Simulation summary

TiVF$_6$(110) surface [Fm$\bar{3}$m, No. 225], 2 F termination above TiVF$_2$ | r2SCAN+U | outer atoms move out from slab middle (F) -0.03 Å
Ta2PdS6 [C2/m], W on Ta's site, in the growth that favours it most | r2SCAN+rVV10 with HSE06 band edges | formation energy with Fermi level in mid gap 0.92 eV
monoclinic HfO2 [P21/c], Ba on Hf's site next to Ca on Hf's site | HSE06 (remark: the host may rearrange around Ba_Hf–Ca_Hf(+1); a lower state of Ba_Hf–Ca_Hf(+1) may be missing; shallow levels aren't counted) | highest stable charge 1 e
double perovskite Sr$_2$InIrO$_6$(001) surface, 2 O termination above InIr, from the bulk band edges | r2SCAN | ionization energy 4.59 eV